Simulation summary

With G0W0@r2SCAN, we obtain for TlSbO3 (space group No. 148) a theoretical smallest vertical QP gap minus fundamental QP gap (G₀W₀ without e–h interaction) of 0.29 eV.
Calculations on monoclinic ScOF (space group No. 14) with G0W0@r2SCAN yield a theoretical smallest vertical QP gap minus fundamental QP gap (G₀W₀ without e–h interaction) of 0.12 eV.
Calculations on Sb2O(SO4)(TeO3) (space group No. 2) with G0W0@r2SCAN yield a theoretical smallest vertical QP gap minus fundamental QP gap (G₀W₀ without e–h interaction) of 0.22 eV.
With G0W0@r2SCAN, we obtain for SrGa2Sb2O7 (space group No. 155) a theoretical smallest vertical QP gap minus fundamental QP gap (G₀W₀ without e–h interaction) of 0.13 eV.
With G0W0@r2SCAN, we obtain for LuPaO4 (space group No. 123) a theoretical smallest vertical QP gap minus fundamental QP gap (G₀W₀ without e–h interaction) of 0.22 eV.
Calculations on BaO3 (space group No. 41) with G0W0@r2SCAN yield a theoretical smallest vertical QP gap minus fundamental QP gap (G₀W₀ without e–h interaction) of 0.00 eV.
Calculations on KTaOBr4 (space group No. 5) with G0W0@r2SCAN yield a theoretical smallest vertical QP gap minus fundamental QP gap (G₀W₀ without e–h interaction) of 0.00 eV.
Calculations on ordered Mg0.75Zn0.25O (space group No. 221) with G0W0@r2SCAN yield a theoretical smallest vertical QP gap minus fundamental QP gap (G₀W₀ without e–h interaction) of 1.28 eV.
With G0W0@r2SCAN, we obtain for CdGeN2 (space group Pna21) a theoretical smallest vertical QP gap minus fundamental QP gap (G₀W₀ without e–h interaction) of 0.04 eV.
With G0W0@r2SCAN, we obtain for Sr2GaTaO6 (space group I4/m) a theoretical smallest vertical QP gap minus fundamental QP gap (G₀W₀ without e–h interaction) of 0.00 eV.
With G0W0@r2SCAN, we obtain for Zn2PN3 (space group No. 36) a theoretical smallest vertical QP gap minus fundamental QP gap (G₀W₀ without e–h interaction) of 0.84 eV.
Calculations on delafossite AgAlO2 (space group No. 166) with G0W0@r2SCAN yield a theoretical smallest vertical QP gap minus fundamental QP gap (G₀W₀ without e–h interaction) of 1.21 eV.